InGaNAs (space group P3m1), (11-20) face, 5.6 Å film
functional: RPBE+D3
E_vac − E_CBM: 4.33 eV

HgZn2Se3 (space group Imm2), (100) face, 4.1 Å film
functional: PET-OMAD-S (machine-learned potential)
surface energy: 0.26 J/m²

MnCoPdNi (space group Pmm2), (110) face, 6.5 Å film
functional: DFT (PBE)
mean nearest-neighbour (NN) spacing: 2.478 angstrom
distance between the top and bottom atomic planes of the slab: 4.575 angstrom
shortest interatomic distance d_min: 2.393 angstrom

2H-gold, (0001) face, 12.0 Å film
functional: DFT-LDA
remark: doubtful: it includes the strain energy of another functional's geometry
surface energy: 1.12 J/m²
measured: Au (fcc, Fm-3m): mean surface energy 1.4 J/m²

tetragonal strontium hafnate (space group I4/mcm)
functional: DFT (PBE)
calculated band-gap energy: 4.20 eV
measured: SrHfO3 (cubic perovskite, Pm-3m): band gap 6.1 eV

Pb2TeO5 (space group C2/c)
functional: DFT (PBEsol)
lattice parameter a: 13.01 angstrom
b lattice parameter: 5.757 angstrom
lattice parameter c: 7.557 angstrom

Na2NBr (space group P-6m2), neutral Na vacancy (next to 6 Br), 32-atom cell
functional: vdW-DF-C09
density of electronic states g(E) within roughly 0.4 eV on either side of the Fermi level: 0.329 states/eV per atom

ordered Ge0.25Si0.75 (space group P2/m)
functional: DFT (PBE)
closest contact distance among atoms other than hydrogen: 2.344 angstrom

PtCu4, (001) film, about 13 Å thick ({110} on the underlying cubic axes), with Au for the outermost Cu
functional: DFT (PBEsol)
electron work function: 5.13 eV

TiIrO4 (space group Cmmm), (010) surface, 6.5 Å film
functional: MACE-MPA-0 (machine-learned potential)
surface energy: 0.57 J/m²

C2As2Te (space group P-3m1), S at the Te position, 1 in 7
functional: DFT-LDA
density of electronic states g(E) within roughly 0.4 eV on either side of the Fermi level: 0.253 states/eV per atom

Sc2InGaN4 (space group I4/mmm), Ti at the Ga position, 1 in 4
functional: DFT (PBE)
lattice parameter a: 4.556 angstrom
lattice parameter c: 8.960 angstrom
mean dopant-site bond length (CN = 6): 2.149 angstrom
relative change in mean atomic volume: 1.030 %

MoSTe (space group R3m), isolated sheet, 4 layers
functional: PBE+D3(BJ)
mean nearest-neighbour (NN) spacing: 2.516 angstrom
height difference Δz between the highest and lowest atoms: 22.70 angstrom
average interlayer distance d: 6.437 angstrom

Ta2NbC3 (space group Immm)
functional: DFT (PBE)
lattice parameter a: 3.166 angstrom
b lattice parameter: 4.479 angstrom
lattice parameter c: 9.503 angstrom
density: 12.10 g/cm³
mean nearest-neighbour (NN) spacing: 2.232 angstrom
shortest interatomic distance d_min: 2.230 angstrom

MnPdSi (space group P-62m)
functional: DFT (PBE)
density of electronic states g(E) within roughly 0.4 eV on either side of the Fermi level: 0.451 states/eV per atom
spin polarization ratio near the Fermi energy: -50.08 %
largest atomic spin magnetic moment: 3.023 Bohr magnetons

Ba3Zr2Nb2O12 (space group R-3m)
functional: DFT-LDA
remark: doubtful: it includes the strain energy of another functional's geometry
ΔEf: -3.56 eV atom⁻¹

ordered Zr0.5Ti0.5O2 (space group C2/m), (100) face, 12.2 Å film
functional: MACE-MPA-0 (machine-learned potential)
surface energy: 0.84 J/m²

Nb2S2SeTe (space group P3m1), neutral Se vacancy, 24-atom cell
functional: DFT (PBE)
remark: doubtful
density of electronic states g(E) within roughly 0.4 eV on either side of the Fermi level: 0.608 states/eV per atom

antimony telluride (space group Immm), (100) face, 6.5 Å film
functional: DFT (PBE)
electron work function: 4.55 eV
measured: Sb2Te3 (R-3m): work function 4.45 eV (bulk material)

TiSnS4 (space group Cm), sheet, 1 layer
functional: r2SCAN+rVV10
ionization potential (IP): 6.65 eV

S-phase MgCuAl2, (001) face, 7.1 Å film
functional: DFT (PBEsol)
surface energy: 1.58 J/m²

WMoSe2Te2 (space group P3m1), neutral Mo-on-W antisite defect (site 1 of 2), 36-atom cell, from the pure elements
functional: rVV10
ΔEf: -0.54 eV

BiSbSe2I2 (space group Pmc21), isolated sheet, 1 layer
functional: PBE+D3(BJ)
calculated band-gap energy: 1.51 eV

IrPtGeSi (space group Pmc21), (010) face, 6.1 Å film
functional: MACE-MPA-0 (machine-learned potential)
surface energy: 1.63 J/m²